Q: What does hybrid DFT (HSE06) give for an interstitial C atom close to the interface between Al2O3 and 4H-SiC(0001) (1.1 Å into the amorphous Al2O3 from interface 1, the Si face, (0001), of 4H-SiC against Al2O3, bonded to 1 Al + 2 O at charge +2, bonded to 3 Al + 1 O at charge -2) (remark: one site in one model; a metastable level; includes a wider rearrangement of the stack; the defect moves or rebonds away from this site; not converged with the cell's size; its depth differs with its charge; this method missed its lab check; includes rebonding)?
A: The Franck–Condon level for -2 → -1 above the valence band top of 4H-SiC is 0.02 eV, the ionic relaxation energy in charge state -1 after a vertical transition from charge state -2 is 1.76 eV and the ΔQ (-1/-2) is 22.5 amu^½ Å.